Formula	Space group	Case	experiment	Method	Remark	Result
HoAgTe₂ (001) surface	P4̄2₁m, no. 113	-	-	r²SCAN	4f levels left out	semilocal electron affinity χ = E_vac − E_C 3.86 eV; semilocal IP 4.98 eV
Ag₂CdGeTe₃Se (110) surface	Cm, no. 8	-	-	r²SCAN	-	γ_surf 0.31 J/m2
HfSbTe (010) surface	Immm, no. 71	-	-	r²SCAN+rVV10	-	γ_surf 0.72 J/m2
Zr₂Ru₅Si₃	R3̄m, no. 166	-	-	GGA-PBEsol	-	average volume per atom 14.1 Å³/atom
BaSr₂O₃	P3̄m1, no. 164	-	-	r²SCAN	-	E_f -2.88 eV/atom
CdRuTe₄ (100) surface	P2/m, no. 10	-	-	r²SCAN	-	γ_surf 0.31 J/m2
chalcopyrite AgAlTe₂	-	-	band gap = 2.27 eV (chalcopyrite, 300 K)	DD-RSH-CAM with spin-orbit coupling	-	theoretical E_gap 2.27 eV
Ca4ReN4	P-1	(1-13) surface	-	r²SCAN	-	γ_surf 0.61 J/m2
Cd3TeO6	P21/c	neutral Cd vacancy, Cd-rich	-	r²SCAN	-	E_f 5.72 eV
Cu₂HgGeS₄	Pc, no. 7	-	-	HSE	-	magnetic moment 0.00 Bohr magnetons per atom
DyMgPd	P6̄2m, no. 189	-	-	r²SCAN	-	average volume per atom 21.4 Å³/atom
CuPt-type InGaP₂	-	-	band gap = 1.8 eV (spontaneously ordered sample, approximate value)	r²SCAN	-	theoretical E_g (direct) 1.07 eV